DFT results

compound & system & theory & d(H–C) at the TS (bond formed) [Å] & d(Al–C) at the TS (bond formed) [Å] & TS bond length of the C–H bond that is cleaved [Å] & TS bond length of the Al–C bond that is cleaved [Å] & lower bound on the imaginary vibrational wavenumber of the transition state [1/cm] \\
\hline
hydroxylated (101) surface of α-cristobalite SiO2, 4.9 OH nm⁻², all single silanols & reaction O-AlEt2* → O-Al(CH2CH2)* + C2H6 (hydrogen transfer between ligands; following O-H* + AlEt3 → O-AlEt2* + C2H6; the grafted Al is bonded to one O and one OH of the surface), A = 1.63 nm² per surface cell & r2SCAN+rVV10 & 1.36 & 2.06 & 1.68 & 2.27 & 1208 \\